Computed values

Formula & Case & Theory & Remark & Band centre of the lowest Ti d band within the conduction band, measured from the valence band maximum [eV] & Bottom of the lowest Ti d level in the conduction band, above the valence band edge [eV] & top of the lowest Ti d-state band in the conduction band, VBM-referenced [eV] & Occupation of the lowest Ti d level in the conduction band [%] & Ti-projected weight of the lowest Ti d state in the conduction band [%] \\
\hline
Ge (Fd-3m) doped with 1.56 at.% substitutional Ti (6.8×10²⁰ cm⁻³) & periodic array of neutral dopants, at the undoped r2SCAN lattice, no spin-orbit coupling, conduction band edge taken at L & HSE06 on r2SCAN geometries & not checked against measurements & 1.21 & 1.18 & 1.31 & 0.0 & 56 \\
Si (Fd-3m) doped with 1.56 at.% substitutional Ti (7.7×10²⁰ cm⁻³) & periodic array of neutral dopants, at the undoped r2SCAN lattice, no spin-orbit coupling & HSE06 on r2SCAN geometries & not checked against measurements & 1.68 & 1.44 & 1.86 & 0.0 & 45 \\